Computed values

## NbN (Fm3̄m, no. 225), stretched along [111] with all other stress components relaxed to a constant 8 GPa hydrostatic pressure, stress and strain in excess of their hydrostatic values
DFT (r2SCAN) results
remark: in r2SCAN the structure is unstable, or nearly so, even before it's strained
deformation enthalpy at 1% elongation: 0.6 meV atom⁻¹
deformation enthalpy at 2.5% elongation: 3.8 meV atom⁻¹
deformation enthalpy at 5% elongation: 16.0 meV atom⁻¹
deformation enthalpy at 7.5% elongation: 36.1 meV atom⁻¹
deformation enthalpy at 10% elongation: 62.3 meV atom⁻¹
deformation enthalpy at 10.6% elongation: 69.6 meV atom⁻¹

## ZnO (P6₃mc, no. 186), wurtzite phase, tensile loading in the [21̄1̄0] direction under 4 GPa constant confining pressure, remaining stresses relaxed, stress and strain measured from the hydrostatically compressed state
DFT (r2SCAN) results
deformation enthalpy at 15% elongation: 72.1 meV atom⁻¹
deformation enthalpy at 15.4% elongation: 75.5 meV atom⁻¹
deformation enthalpy at 15.8% elongation: 78.9 meV atom⁻¹
deformation enthalpy at 17.5% elongation: 91.6 meV atom⁻¹

## Al₃Sc (Pm3̄m, no. 221), L1_2, 8 GPa constant pressure, shear in the [112̄] direction on the (111) plane, other stress components relaxed, stress and strain referenced to the state under pressure
DFT (r2SCAN) results
enthalpy per atom relative to the unsheared state at a shear strain of 19.5%: 123.3 meV atom⁻¹
enthalpy per atom relative to the unsheared state at a shear strain of 21%: 136.6 meV atom⁻¹
enthalpy per atom relative to the unsheared state at a shear strain of 21.9%: 144.3 meV atom⁻¹
enthalpy per atom relative to the unsheared state at a shear strain of 22.8%: 151.9 meV atom⁻¹
enthalpy per atom relative to the unsheared state at a shear strain of 24.5%: 166.0 meV atom⁻¹